First-principles data

At the r2SCAN+rVV10 level, Tl3HgSe2 (No. 12) shows a resistivity times mean free path along worst axis of 45.2 ×10⁻¹⁶ Ω m².